First-principles data

| compound | space group | case | theory | remark | surface energy γ [J/m2] | experiment |
|---|---|---|---|---|---|---|
| Ga$_4$Al$_2$Sb$_3$As$_3$ | No. 8 | (0 1 0)-oriented surface, film thickness 12.5 Å | PBEsol | - | 0.6 | - |
| Co | No. 225 | (3 1 1)-oriented surface, film thickness 10.4 Å | LDA | doubtful: it includes the strain energy of another functional's geometry | 3.3 | Co (Fm-3m): mean surface energy 2.282 J/m² (high temperature, near melting point) |